Calculated properties

According to r2SCAN+rVV10, the reaction SiH2Cl2(g) → SiHCl2* + H* (dissociative adsorption) at the two atoms of one dimer (bare Si and bare Si) on clean Si(001)-2×1, with one As atom in the nearest like top site that isn't bonded to the site (2.36 nm² cell) has a TS distance between the two Si atoms that become bonded of 2.89 Å, a d(H–Si) at the TS (bond formed) of 1.66 Å, a d(Si–H) at the TS (bond cleaved) of 1.62 Å and a lower bound on the imaginary frequency of the transition state of 93 cm⁻¹. At the r2SCAN+rVV10 level, the reaction Si2H6(g) → SiH3* + SiH3* (dissociative adsorption; the two halves go to facing atoms of two dimer rows) at whichever two nearby dimer atoms give the lowest path (bare Si and bare Si) on clean Si(001)-2×1, calculated in a cell of four dimers (1.18 nm² cell) shows a Si-Si distance at the transition state (a bond that the reaction forms, shorter of two) of 2.85 Å, a Si-Si distance at the transition state (a bond that the reaction forms, longer of two) of 3.31 Å, a TS bond length of the Si–Si bond that is cleaved of 2.44 Å and a lower bound on the imaginary frequency of the transition state of 82 cm⁻¹. At the r2SCAN+rVV10 level, the reaction SiH3CH3(g) → SiH2CH3* + H* (dissociative adsorption) at the two atoms of one dimer (bare Si and bare Si) on clean Si(001)-2×1, with one C atom just under the site (2.36 nm² cell) shows a TS distance between the two Si atoms that become bonded of 3.02 Å, a d(H–Si) at the TS (bond formed) of 1.60 Å, a d(Si–H) at the TS (bond cleaved) of 1.70 Å and a lower bound on the imaginary frequency of the transition state of 162 cm⁻¹. At the r2SCAN+rVV10 level, the reaction SiH3CH3(g) → SiH2CH3* + H* (dissociative adsorption) at the two atoms of one dimer (bare Si and bare Si) on adsorbate-free Si(001)-(2×1) with one Ge atom immediately below the reaction site (2.36 nm² supercell) shows a TS distance between the two Si atoms that become bonded of 2.81 Å, a d(H–Si) at the TS (bond formed) of 1.58 Å, a d(Si–H) at the TS (bond cleaved) of 1.77 Å and a lower bound on the imaginary frequency of the transition state of 173 cm⁻¹. According to r2SCAN+rVV10, the reaction Si2H6(g) → Si2H5* + H* (dissociative adsorption) at the two atoms of one dimer (bare Si and bare Si) on clean (2×1)-reconstructed Si0.25Ge0.75(001) (2.51 nm² supercell) (remark: one random arrangement of the alloy) has a TS distance between the two Si atoms that become bonded of 2.81 Å, a d(H–Si) at the TS (bond formed) of 1.60 Å, a d(Si–H) at the TS (bond cleaved) of 1.73 Å and a lower bound on the imaginary frequency of the transition state of 133 cm⁻¹.